Calculations on Ir2EuGeSi [No. 107] with DFT (r2SCAN) yield a magnetization M of 1.4 μB per atom.
With DFT (r2SCAN), we obtain for In5RhHf [No. 123] an average interband ε₂ between 800 and 2500 nm of 26.
Calculations on Au8Ag2Sc [No. 12] with DFT (r2SCAN) yield an average interband ε₂ between 800 and 2500 nm of 54.
Calculations on NiCaGeN [No. 129] with DFT (r2SCAN) yield a colour parameter L* of 67, an a* value of -6, a b* of 9 and a CIELAB chroma of 11.
With r2SCAN+U+rVV10, we obtain for Tl2V3Br8 [C2/m] a per-atom electron population of the occupied Tl(6s) states of 2.0, a centroid of the occupied Tl 6s PDOS (E_VBM = 0) of -4.58 eV, a per-atom electron population of the occupied Tl(6p) states of 0.8, a per-atom electron population of the occupied V(3d) states of 3.7, a centroid of the occupied V 3d PDOS (E_VBM = 0) of -0.97 eV and a per-atom electron population of the occupied Br(4p) states of 5.5.
With hybrid DFT (HSE06), we obtain for ordered SI0.5Cl0.5 [No. 2] a calculated band gap Eg of 2.0 eV.
Calculations on CrLa2O2Se2 [No. 2] with r2SCAN shifted to the HSE06 gap yield a n(0) of 2.48, a high-frequency dielectric constant ε∞ of 6.15, a refractive index at a wavelength of 589 nm of 2.73, a birefringence Δn at long wavelengths of 0.236, a birefringence (λ = 589 nm) of 0.515 and a lowest photon energy with direct absorption coefficient α_dir ≥ 1 μm⁻¹ of 2.20 eV.
With r2SCAN+U shifted to the HSE06 gap, we obtain for CoNb2P6O21 [No. 14] a n(0) of 1.80, a high-frequency dielectric constant ε∞ of 3.23, a refractive index at a wavelength of 589 nm of 1.86, a birefringence Δn at long wavelengths of 0.059, a birefringence (λ = 589 nm) of 0.084 and a lowest photon energy with direct absorption coefficient α_dir ≥ 1 μm⁻¹ of 2.54 eV.
With DFT (r2SCAN), we obtain for Zn11AuY [No. 12] a shear modulus of 52.8 GPa, a Young's modulus (Y) of 135 GPa, a negative ratio of transverse to axial strain of 0.27, a calculated density of 8.28 g/cm3, a bulk modulus under hydrostatic loading of 99.3 GPa and a universal anisotropy index A^U of 0.23.
Calculations on AuLa2Sb4 [No. 115] with r2SCAN+rVV10 yield an imaginary part of the interband dielectric function at 0.5 eV of 28, an imaginary part of the interband dielectric function at 0.75 eV of 28, an imaginary part of the interband dielectric function at 1 eV of 21, an imaginary part of the interband dielectric function at 1.25 eV of 11, an imaginary part of the interband dielectric function at 1.5 eV of 10 and an imaginary part of the interband dielectric function at 2 eV of 9.4.
With DFT (r2SCAN), we obtain for Sc3As [No. 62] an ωp of 1.05 eV, an rms Fermi velocity ⟨v_F²⟩^(1/2) of 1.44 ×10⁵ m/s, a ρλ of 68.9 ×10⁻¹⁶ Ω m², a lowest Drude plasma frequency of 0.87 eV, an ωp,max of 1.29 eV and a figure of merit ρλ along the optimal transport axis of 45.1 ×10⁻¹⁶ Ω m².
Calculations on Al9Ga3SrO19 [No. 194] with DFT (r2SCAN) yield a per-atom electron population of the occupied O(2p) states of 5.1 and a centroid of the occupied O 2p PDOS (E_VBM = 0) of -2.98 eV.
Calculations on Ba2Cu4SnSb3 [P-4m2] with DFT (r2SCAN) yield an unscreened Drude plasma frequency ħω_p of 2.97 eV, a lowest of the three principal unscreened plasma energies of 2.07 eV, a ħω of the lowest plasmon of 12.14 eV, a solar absorptance of an opaque sample of 49 %, a fraction of daylight transmitted by a 10-nm-thick film of 37 % and an energy width ΔE of the hyperbolic window of 0.00 eV.
Calculations on CrOF [Cmcm] with r2SCAN+U+rVV10 yield a bandgap pressure coefficient αP of 20.8 meV/GPa, a calculated slope of Eg versus the natural logarithm of volume of -0.75 eV, a calculated slope of the minimum direct gap vs. ln(V/V0) of -0.76 eV, a d ln μ/d ln V of the magnetic moment μ of 0.03 and a bulk modulus under hydrostatic loading of 35.9 GPa.
With DFT (r2SCAN), we obtain for Ni5Lu [No. 191] a Lu 5d PDOS at EF (states/eV/Lu atom) of 0.23, a Lu 4f PDOS at EF (states/eV/Lu atom) of 0.003 and a Ni 3d PDOS at EF (states/eV/Ni atom) of 0.70.
With r2SCAN+rVV10, we obtain for Au5Ba2Sb3 [No. 72] a g(EF) of 0.34 per eV per atom.
With DFT (r2SCAN), we obtain for Mg12IrIn6 [R-3] a g(EF) of 0.31 per eV per atom.
Calculations on BiAuPd4Mg2 [No. 166] with DFT (r2SCAN) yield an average interband ε₂ between 800 and 2500 nm of 33.
With DFT (r2SCAN), we obtain for Fe2Y3Ge3 [No. 63] a per-atom electron population of the occupied Ge(4p) states of 3.2 and a normalized first moment of the occupied Ge 4p projected density of states about EF of -2.77 eV.
Calculations on KFe4HC13O13 [Cc] with r2SCAN+rVV10 yield an incompressibility of 16 GPa.
With DFT (r2SCAN), we obtain for Pt2MnCa2 [No. 71] a size of the Mn NMR quadrupolar coupling CQ of 71.4 MHz and a maximum manganese nuclear quadrupole resonance (NQR) frequency of 19.7 MHz.
With DFT (r2SCAN), we obtain for GaRu3Y3 [No. 63] a Ru–Ru nearest-neighbor distance of 2.45 Å, a distance between the nearest ruthenium and gallium atoms of 2.60 Å and a distance between the nearest yttrium and ruthenium atoms of 2.91 Å.
With DFT (r2SCAN), we obtain for Zr2Co2Ir2ZnAl [P-4m2] a max. atomic-sphere spin moment ms of 1.37 Bohr magnetons and a total energy of the lowest non-AM ordering minus that of the lowest AM ordering of -6.0 meV per magnetic atom.
With DFT (r2SCAN), we obtain for Fe5V3 [No. 229] a reflectivity at 450 nm of 52 %, a reflectivity at 550 nm of 51 %, a reflectivity at 633 nm of 52 % and a reflectivity at 650 nm of 53 %.